First-principles data

formula  space group  system  method  intraband plasma frequency [eV]
ZnBaSb2  I4/mmm, #139  -  r2SCAN+rVV10, from the optical spectrum  3.45
Al2ThC2  P-3m1, #164  wavelength: 633, thickness: 10  r2SCAN, from the optical spectrum  3.42
Mo2NbTl3S6  P-62m, #189  -  r2SCAN, from the optical spectrum  4.58
ThC2  I4/mmm, #139  -  r2SCAN, from the optical spectrum  6.74